With RPBE//rev-vdW-DF2, we obtain for the reaction NH3* → NH2* + H* on Ir(211) precovered with 1.6 acac per nm² (1.82 nm² cell, acac: acetylacetonate) (remark: the layer rearranges into a lower form than its reference; the layer has a lower arrangement that the search missed; counts from the reactant's rearranged layer; the search may have missed a lower arrangement of the layer) an activation energy from the adsorbed reactant of 1.16 eV. Calculations on one impact of a neutral 35 eV Ar atom on reconstructed bare β-Si3N4(0001) (incident along the normal, aimed at a point 0.1 Å from the highest Si atom, on a line that passes 0.10 Å from Si 0.6 Å below the top and 1.66 Å from N at the top, slab at 0 K) with r2SCAN molecular dynamics (remark: not checked against measurements; one trajectory, not a mean) yield a kinetic energy of the reflected argon atom of 2.16 eV, a fraction of incident energy retained by the reflected Ar of 6.2 %, an exit angle of the scattered Ar from the surface normal of 18 degrees and a scattering angle θ of reflected argon (from the direction of incidence) of 162 degrees. Calculations on an O atom (bonded to 1 Ga and 3 Zn at 1.86 to 2.02 Å) in amorphous oxide with a metal composition of In:Ga:Zn = 2:1:2 (defect-free, quenched sample 6) with r2SCAN meta-GGA (remark: such values missed their lab check; a learned potential made the glass) yield a C_Q (e²qQ/h) of ¹⁷O of 1.33 MHz and a quadrupolar asymmetry parameter ηQ of 0.41. With r2SCAN meta-GGA, we obtain for Zn diffusing by the vacancy mechanism in hexagonal WC (P-6m2) (on W's site, paired with a vacancy of W, rich limits set by the pure elements or spontaneous vacancies, ignoring other compounds) (remark: this method missed its lab check; diffusion in real samples may be far faster) a Q with thermal equilibrium vacancies (W-rich limit) of 9.00 eV and a Q with thermal equilibrium vacancies (C-rich limit) of 8.53 eV. With HSE06 hybrid DFT, we obtain for GaN (wurtzite), Zn content 25% and Sn content 25% of cation sites (stress-free, one quasi-random Ga24Zn12Sn12N48 cell) (remark: the same calculation in r2SCAN+rVV10 missed its lab check) a basal-plane high-frequency permittivity ε∞,11, 3 ∥ c of 5.80 and an εzz^∞ (z ∥ c) of 5.98. Calculations on the gas-phase dissociative electron attachment e⁻ + TiPh(OMe)3 → TiPh(OMe)2⁻ + OCH3 with PBE0-D3(BJ)//ωB97X-D3(BJ) (remark: not checked against measurements) yield a reaction threshold energy from thermochemistry at 0 K of 3.54 eV. Calculations on gaseous LaCl3(CO) (name: carbonyltrichlorolanthanum) with G0W0@ωB97X-D3(BJ)//ωB97X-D3(BJ) (remark: not checked against measurements) yield a BE of occupied level 1 (levels counted from the highest, degeneracies grouped) of 11.2 eV, a BE of occupied level 2 (levels counted from the highest, degeneracies grouped) of 11.6 eV, a BE of occupied level 3 (levels counted from the highest, degeneracies grouped) of 12.1 eV, a BE of occupied level 4 (levels counted from the highest, degeneracies grouped) of 16.1 eV, a BE of occupied level 5 (levels counted from the highest, degeneracies grouped) of 18.4 eV and a BE of occupied level 6 (levels counted from the highest, degeneracies grouped) of 21.1 eV. Calculations on a defect pair of interstitial O and Zr at the La position (O_i–Zr_La) in hexagonal La2O3 (charge +1, at a 6-fold site of O, C1 symmetry, local vibrational mode: the only one found about its light atoms, mainly a stretch of O-O) with HSE06 at r2SCAN's lattice (remark: its lab check passed, but had no case like this) yield a harmonic vibrational frequency of 1008 cm-1. With HSE06-D3(BJ)//r2SCAN+rVV10 with a ωB97M-V cluster correction, we obtain for the etch step (*C)2(*CH)CH + H2O(g) → (*C)(*CH)CH(OH) + *CH (H2O breaking the C-C back bond) on diamond(100)-(2×1), with one H on each dimer atom (1.01 nm² cell) (remark: not checked against measurements) an adsorption energy of the pre-reaction complex (negative if exothermic) of -0.10 eV and an energy change on forming the product from the separated reactants of 3.59 eV. Calculations on an O atom (bonded to 2 In, 1 Ga and 1 Zn; 3.18 Å from the defect) at an O vacancy holding one H (charge -1; as H on metal; the missing O was bonded to 1 Ga and 2 Zn; nearest metals Zn at 1.6 Å, Ga at 1.6 Å, Zn at 2.6 Å, Zn at 2.7 Å and Zn at 3.4 Å) in amorphous oxide with a metal composition of In:Ga:Zn = 2:1:1 with HSE06 on r2SCAN geometries (remark: such values missed their lab check; a learned potential made the glass; it may ionize in a larger cell; metals trap two of the electrons, and in HSE06 such forms are almost never as stable as charge +1) yield a C_Q (e²qQ/h) of ¹⁷O of 2.66 MHz. With r2SCAN+rVV10//rev-vdW-DF2, we obtain for the surface reaction CH3CH2I* → C2H5* + I* over Ru(0001) at a chd coverage of 1.9 per nm² (1.59 nm² cell, chd: 1,3-cyclohexadiene) (remark: not checked against measurements) a ΔE of reaction with adsorbates at infinite separation of -1.68 eV. With RPBE ΔSCF on r2SCAN+rVV10 geometries, we obtain for a C atom (bonded to 3 H and N; one of 6 alike) of intact adsorbed HfCp(NMe2)3 on clean Pd(111) (coverage 0.95 per nm²) (remark: its lab check passed, but had no case like this) a C 1s core-level binding energy (CLBE, Fermi-level reference, aligned to one measured peak) of 285.30 eV.